Calculated properties

1. BaSr2MgSi2O8 [P-3m1], (11-20) surface, ending in 2 O over BaSr2MgSi2O4, from the bulk band edges: DFT-r2SCAN ionization potential 6.44 eV
2. Y₃Pd₅ (111) [Cmcm], Pd termination above YPd: DFT-r2SCAN surface energy 1.26 J/m2
3. Ca6SnO8 [Fm-3m], (100) surface, ending in O over Ca4O2, from the bulk band edges: DFT-HSE06 ionization potential 5.52 eV
4. elpasolite Cs₂NaInF₆ (100), half a plane of Cs termination above F, from the bulk band edges: DFT-HSE06 electron affinity 0.39 eV
5. rock-salt MgS, vacancy on the Mg sublattice, in the growth that favours it most: r2SCAN with HSE06 band edges formation energy with Fermi level at valence band top (charge +3) 1.03 eV, formation energy with Fermi level at valence band top (charge +2) 1.05 eV, formation energy with Fermi level at valence band top (charge 0) 2.71 eV, formation energy with Fermi level at valence band top (charge -1) 3.09 eV, formation energy with Fermi level at valence band top (charge -2) 4.11 eV
6. BiInTe₂ [R3m], In-on-Bi antisite defect, in the growth that favours it most: r2SCAN+rVV10 with HSE06 band edges (remark: further charges may be stable; The perfect crystal gains by a distortion that a defect or a carrier set off in another calculation, so it is probably unstable at 0 K, and these numbers are for the undistorted form) formation energy with Fermi level at valence band top (charge 0) 0.01 eV
7. chalcopyrite BeSnAs2 [I-42d], Be vacancy, in the growth that favours it most: r2SCAN with HSE06 band edges formation energy with Fermi level in mid gap 1.40 eV
8. Ba₃CaRuO₆ (11-20) [R-3c], 2 Ba termination above 2 O, from the bulk band edges: DFT-r2SCAN (remark: The ionisation energy lies outside the usual range, so it may be wrong) ionization potential 1.64 eV